DFT results

stannite Cu2GeS4Zn (1 0 1) (I-42m) (outermost layer half a layer of Zn, subsurface S, from the bulk band edges) was studied in DFT-r2SCAN, where its ionization potential equals 5.07 eV.
Within DFT-r2SCAN, rhombohedral O6SbScZn2 (11-20) (R3) (outermost layer O, subsurface O and O, from the bulk band edges) is found to have an ionization potential of 7.49 eV.
triclinic Bi4O7 (1 1 0) (P-1) (outermost layer Bi, subsurface O, from the bulk band edges) was studied in DFT-r2SCAN, where its ionization potential equals 5.14 eV.
Within DFT-HSE06, monoclinic Cu3GaIn2Se6 (2 0 -1) (C2) (outermost layer 3 Se, subsurface Cu3InGa2, from the bulk band edges) is found to have an ionization potential of 5.61 eV.
The (11-1) surface of Ba3Se4I2 (C2/c) (ending in I over Se, from the bulk band edges) was studied in r²SCAN+rVV10, where its ionization potential equals 4.77 eV.
monoclinic CrP4 (1 3 -1) (C2/c) (outermost layer P, subsurface 2 P, from the bulk band edges) was studied in DFT-HSE06, where its ionization potential equals 5.24 eV.
Within DFT-r2SCAN, monoclinic CuO8P2Ti (0 1 1) (P2_1/m) (outermost layer half a layer of O, subsurface Cu, half a layer of O and P, from the bulk band edges) is found to have an ionization potential of 8.48 eV.
orthorhombic ordered AgTe0.5S1.5 (0 1 0) (Cmc2_1) (outermost layer S, subsurface Te and Ag2S2, from the bulk band edges) was studied in r²SCAN+rVV10, where its ionization potential equals 5.43 eV.
The (211) surface of CdAs2 (I4122) (ending in half a plane of Cd over As, from the bulk band edges) was studied in DFT-HSE06, where its ionization potential equals 4.97 eV.
The (10-10) surface of LaInTeO6 (P312) (ending in La over 2 O, from the bulk band edges) was studied in DFT-HSE06, where its ionization potential equals 6.05 eV.
The (10-10) surface of CaIr2P2 (P3221) (ending in half a plane of P over Ca, from the bulk band edges) was studied in DFT-HSE06, where its ionization potential equals 3.72 eV.
Within DFT-r2SCAN, hexagonal NaNbS2 (10-10) (P6_3/mmc) (outermost layer half a layer of NaNb, subsurface S, from the bulk band edges) is found to have an ionization potential of 3.08 eV.
The (101) surface of SrBi2Ta2O9 (I4/mmm) (ending in half a plane of O over Bi, from the bulk band edges) was studied in DFT-r2SCAN, where its ionization potential equals 6.25 eV.
The (010) surface of InP4N7 (Pmn21) (ending in In (out of InP2) over 2 N, 2 P (out of InP2) and 3 N, from the bulk band edges) was studied in DFT-r2SCAN, where its ionization potential equals 5.40 eV.
Within DFT-HSE06, trigonal Ca2O3Sr (10-11) (P-3m1) (outermost layer half a layer of Sr, subsurface O, from the bulk band edges) is found to have an ionization potential of 4.16 eV.
tetragonal Ga2MnSe4 (0 0 1) (P-42m) (outermost layer half a layer of Mn, subsurface 2 Se, from the bulk band edges) was studied in DFT-HSE06, where its ionization potential equals 6.57 eV.